Simulation summary

LAK on r2SCAN geometries run on amorphous In-Zn-O with In:Zn = 1:3, Zn atom (bonded to 2 O and 1 H; to 4 O without the defect; 1.48 Å from the defect) at an O vacancy holding one H (charge -1; as H on metal; the missing O was bonded to 1 In and 3 Zn; nearest metals Zn at 1.5 Å, Zn at 1.8 Å, In at 2.0 Å, Zn at 2.5 Å and Zn at 3.1 Å) (remark: such values missed their lab check; a learned potential made the glass; it may ionize in a larger cell; metals trap two of the electrons, and in HSE06 such forms are almost never as stable as charge +1) finished: C_Q (e²qQ/h) of ⁶⁷Zn = 12.5 MHz
r2SCAN + harmonic transition-state theory run on OsAl [Pm-3m, No. 221], Cl hopping between interstitial positions, Cl2 atmosphere at 1 bar, treated as a dilute solid solution with no compound precipitation (remark: not checked against measurements; the small cell strains the saddle, raising its energy; the barrier differs much at the rougher settings that chose the path) finished: log10 permeability in atoms/(m·s) at 100 °C = -77.7, log10 permeability in atoms/(m·s) at 400 °C = -35.2, log10 permeability in atoms/(m·s) at 800 °C = -15.4